Simulation summary

compound; case; theory; remark; result
Rh/Si/Rh sandwich with fcc (111) leads and an Si coverage of 3.6 atoms/nm²; aligned leads with parallel close-packed rows, layers given bottom to top; PBEsol; "the same calculation in r2SCAN missed its lab check; an idealized interface; a lower structure may exist"; minimum work of separation 4.55 J m⁻²
Σ9 [1-10] ATGB with (11 11 -1) and (-1-11) boundary planes in Cu (fcc); -; r2SCAN; not checked against measurements; work of separation, W_sep 2.56 J m⁻²
Σ43 (335)[1-10] symmetric tilt grain boundary in bcc W; -; PBEsol; not checked against measurements; work of separation, W_sep 5.77 J m⁻²
Σ29 (520)[001] symmetric tilt grain boundary in bcc Mo; -; r2SCAN; not checked against measurements; work of separation, W_sep 4.58 J m⁻²
Σ3 [1-10] asymmetric tilt grain boundary with (77-5)/(-1 -1 11) boundary planes in fcc Ag; -; PBEsol; "not checked against measurements; may depend on the cell's size"; work of separation, W_sep 1.80 J m⁻²
Σ3 (110) twist grain boundary in bcc Nb; -; RPBE; not checked against measurements; work of separation, W_sep 3.63 J m⁻²
the Σ57 (445)[1-10] symmetric tilt grain boundary in CsCl-type RhAl; -; RPBE; "not checked against measurements; a lower structure may exist"; work of separation, W_sep 2.55 J m⁻²
Σ93 (825)[11-2] symmetric tilt grain boundary in fcc Al; -; RPBE; not checked against measurements; work of separation, W_sep 1.36 J m⁻²
Σ7 (321)[-111] symmetric tilt grain boundary in fluorite CoSi2; -; PBEsol; "not checked against measurements; may include another fault beside the boundary; a lower structure may exist"; work of separation, W_sep 2.72 J m⁻²
the (31-44) twin boundary in hcp Re; -; PBEsol; "not checked against measurements; may depend on the cell's size"; work of separation, W_sep 5.99 J m⁻²
the Σ5 (310)[001] symmetric tilt grain boundary in bcc Ta; -; r2SCAN; "not checked against measurements; may depend on the cell's size"; work of separation, W_sep 4.27 J m⁻²
Σ3 [1-10] asymmetric tilt grain boundary with (11 11 -1)/(115) boundary planes in fcc Ir; -; RPBE; not checked against measurements; work of separation, W_sep 4.45 J m⁻²
Σ13 (320)[001] symmetric tilt grain boundary in diamond-cubic C; -; PBEsol; not checked against measurements; work of separation, W_sep 8.35 J m⁻²
the Σ3 (112)[1-10] symmetric tilt grain boundary in diamond-cubic Ge; -; PBEsol; not checked against measurements; work of separation, W_sep 1.82 J m⁻²
[1-210] symmetric tilt grain boundary with (10-11) boundary plane in hcp Ru; -; r2SCAN; not checked against measurements; work of separation, W_sep 5.73 J m⁻²
Σ57 (445)[1-10] symmetric tilt grain boundary in CsCl-type RuAl; -; r2SCAN; not checked against measurements; work of separation, W_sep 4.11 J m⁻²
symmetric Σ29 (520) [001] tilt boundary in fcc gold; -; r2SCAN; "not checked against measurements; may depend on the cell's size"; work of separation, W_sep 1.69 J m⁻²
the (110) twin boundary in C54 TiSi2; with a the shortest axis and c the longest; PBEsol; "not checked against measurements; a lower structure may exist"; work of separation, W_sep 3.57 J m⁻²
twin boundary on the (311) plane in C11b WSi2; -; r2SCAN; not checked against measurements; work of separation, W_sep 3.29 J m⁻²